Computed values

r2SCAN+rVV10 on rev-vdW-DF2 geometries gives an ordered monolayer of the phosphonic acid C12H11O3P (R-PO(OH)2 → RPO3H* + ½ H2, R = biphenyl-4-yl) on adsorbate-free Cu(111) surface (surface density 5.21 molecules per nm², 2 in each cell) (remark: this kind of calculation missed its lab check; such changes were mostly too negative) a change in work function on coating of -1.44 eV.
RPBE on rescaled PBEsol geometries gives a self-supporting film (orientation (10-10), thickness 0.64 nm) of Co (No. 194) (thickness 6 atomic layers, two Co-terminated surfaces, each cut 0.71 Å above the underlying layer, T = 300 K, I ∥ [1-210]) (remark: not checked against measurements) a ballistic conductance per width (Fermi level shifted by -0.2 eV) of 11.1 G₀/nm, a ballistic conductance per width (Fermi level shifted by -0.1 eV) of 10.5 G₀/nm, a ballistic conductance per width (Fermi level shifted by +0.1 eV) of 10.0 G₀/nm and a ballistic conductance per width (Fermi level shifted by +0.2 eV) of 11.4 G₀/nm.
r2SCAN+rVV10 predicts that a fully strained (unrelaxed in-plane) epitaxial Ag layer on Al(100) (3-ML overlayer) has a work function of 4.25 eV, a shortest distance from the first layer to substrate Al of 2.79 Å, a magnitude of the top layer's Hirshfeld spin moment per atom of 0.00 μB and a top layer's d-band centre relative to the Fermi level of -4.44 eV.
ωB97M-V//ωB97X-D3(BJ) gives gaseous Mn(OAc)2 (name: bis(acetato)manganese) a change in the cation's energy on relaxing from the neutral's geometry of -1.64 eV.
RPBE on rescaled r2SCAN geometries (VASP) predicts that Al-site Re at the (111) ISF in Al (No. 225) (remark: not checked against measurements; the reference site may not be converged) has a segregation energy (on the site nearest the fault plane, negative if bound) of 0.081 eV and a segregation energy (on the lowest site near the fault, negative if bound) of -0.098 eV.
r2SCAN-D4/SMD//B3LYP-D4 predicts that Si-H bond oxidation by HO2⁻ in water (Si cluster model Si(SiH3)(OH)2-H) (1 M etchant, +3 explicit H2O, multi-step oxidation) (remark: this method missed its lab check; the change with temperature is unreliable) has a log10 of the Eyring rate per bond in s⁻¹ (80 °C, 1 mol/L of etchant) of 7.8.
optB88-vdW//rev-vdW-DF2 gives SiHOH* on Si-terminated t-WSi2(112) (remark: the same calculation in rev-vdW-DF2 missed its lab check) a formation energy (against H2O(g), SiH4(g) and H2(g)) of -1.38 eV.
ωB97X-D3(BJ) predicts that gaseous GaMe2(OAc)⁺ (doublet, cation of: (acetato)dimethylgallium) has a shortest Ga-C distance (center to ligand) of 1.933 Å, a longest Ga-C distance (center to ligand) of 2.269 Å, a Ga-O distance (center to ligand) of 1.937 Å, a C-Ga-C angle of 104 degrees, a smallest C-Ga-O angle of 101 degrees and a largest C-Ga-O angle of 137 degrees.